First-principles data

Within BEEF-vdW, monoclinic cobalt monosilicide (P21/c, #14) is found to have an electronic density of states near the Fermi level (within about 0.4 eV) of 0.246 states/eV per atom.
monoclinic CaNi4Ga8 (C2/m, #12) was studied in hybrid DFT (HSE06), where its electronic density of states near the Fermi level (within about 0.4 eV) equals 0.264 states/eV per atom.
A neutral missing strontium atom (V_Sr) in rhombohedral SrY2Al9 (R-3m, #166) (48 atoms per supercell) was studied in DFT (r2SCAN), where its electronic density of states near the Fermi level (within about 0.4 eV) equals 0.412 states/eV per atom.
orthorhombic ZrSnTe4 (Imma, #74) was studied in r2SCAN-L, where its electronic density of states near the Fermi level (within about 0.4 eV) equals 0.482 states/eV per atom.
Within DFT (r2SCAN), orthorhombic TiMoCo6 (Pmm2, #25) (remark: doubtful) is found to have an electronic density of states near the Fermi level (within about 0.4 eV) of 0.841 states/eV per atom, a spin polarization ratio near the Fermi energy of -41.73 % and a maximum atom-resolved spin moment of 1.545 μB.
Sn substituting for Ga in Mg4Au3Ga (P4/mmm) (1 in 4) was studied in BEEF-vdW (remark: doubtful), where its electronic density of states near the Fermi level (within about 0.4 eV) equals 0.286 states/eV per atom.
A germanium-on-tin substitution (Ge_Sn) in orthorhombic ZrAgZnSn (Pmmm, #47) (1/8 substitution) was studied in BEEF-vdW, where its electronic density of states near the Fermi level (within about 0.4 eV) equals 0.369 states/eV per atom.
Within r2SCAN+rVV10+SOC, scandium at a substitutional site (Sc_Ag) (site 2 of 2) in 4H-metallic silver (1/36 substitution) (remark: doubtful: the k-mesh, or the interpolation on it, may be too coarse) is found to have an electronic density of states near the Fermi level (within about 0.4 eV) of 0.289 states/eV per atom.
tetragonal La9ScSn2 (P4/mmm, #123) was studied in TM, where its electronic density of states near the Fermi level (within about 0.4 eV) equals 1.248 states/eV per atom.
Within DFT-PBEsol, monoclinic Sc5SiS5 (C2/m, #12) is found to have an electronic density of states near the Fermi level (within about 0.4 eV) of 0.213 states/eV per atom.
A neutral Ta vacancy in TaZnAl2 (P4/mmm) (32-atom cell) was studied in DFT (r2SCAN), where its electronic density of states near the Fermi level (within about 0.4 eV) equals 0.285 states/eV per atom.
Within HSE06+D3(BJ), a nitrogen-on-sulfur substitution (N_S) (next to 3 Nb) in orthorhombic NbMoS2Se2 (Imm2, #44) (1/8 substitution) is found to have an electronic density of states near the Fermi level (within about 0.4 eV) of 0.197 states/eV per atom.
Within SG4, an arsenic-on-tin substitution (As_Sn) in tetragonal Ni2AuSn (I4/mmm, #139) (1/8 substitution) is found to have an electronic density of states near the Fermi level (within about 0.4 eV) of 0.595 states/eV per atom.
Within BEEF-vdW, a calcium-on-zirconium substitution (Ca_Zr) in cubic zirconium(IV) carbide (1/16 substitution) is found to have an electronic density of states near the Fermi level (within about 0.4 eV) of 0.249 states/eV per atom.
A neutral niobium-on-tantalum antisite (Nb_Ta) in tetragonal TaNbPd (P4/nmm, #129) (24 atoms per supercell) was studied in DFT-PBEsol, where its electronic density of states near the Fermi level (within about 0.4 eV) equals 0.768 states/eV per atom.
An arsenic-on-germanium substitution (As_Ge) (4-fold site) in orthorhombic Ca2CuZn4Ge3 (C222, #21) (1/9 substitution) was studied in hybrid DFT (HSE06), where its electronic density of states near the Fermi level (within about 0.4 eV) equals 0.219 states/eV per atom.